Relaxed structures from a DFT study of the gas-phase protolysis Sc(OH)2Br + H2O → Sc(OH)3 + HBr

They can include metastable forms and fragments. Learned potentials proposed many of the starting structures.

A free molecule (1 Br, 2 H, 2 O and 1 Sc atoms, singlet), relaxed in ωB97X-D3(BJ):
6
pbc="F F F"
Sc -0.315 -0.201 0.125
Br -2.311 -1.446 0.897
O 1.378 -0.894 0.406
H 2.295 -1.151 0.493
O -0.523 1.425 -0.734
H -0.524 2.267 -1.187

The reactants' complex (1 Br, 4 H, 3 O and 1 Sc atoms, singlet), relaxed in ωB97X-D3(BJ):
9
pbc="F F F"
Sc -0.195 0.136 -0.521
Br -2.491 -0.911 -0.49
O 1.26 -0.974 -0.926
H 2.059 -1.248 -1.373
O -0.076 1.946 -0.918
H 0.03 2.848 -1.212
O -0.127 -0.243 1.677
H -0.995 -0.643 1.86
H 0.536 -0.911 1.904
